crystal & symmetry & case & experiment & functional & remark & result \\
\hline
Ge6Si & C2/m & As substituting for Ge (site 3 of 6), 1 in 36 & - & r²SCAN & - & substitution energy 0.70 eV \\
NbTaV$_2$O$_8$ & #21 & - & - & vdW-DF-cx & doubtful: it includes the strain energy of another functional's geometry & energy of mixing from VNbO4 and VTaO4 in the I-4m2 structure 1.383 meV/atom \\
WTaS$_2$Se$_2$ & #156 & -2.4% biaxial strain in the (0001) plane & - & PBE+D3(BJ) & - & lattice constant a 3.211 Å; lattice constant c 12.44 Å \\
CoLaSi & #129 & - & a = 4.069, c = 7.18 Å (PbFCl type) & PBEsol & - & lattice constant a 3.994 Å; lattice constant c 7.179 Å \\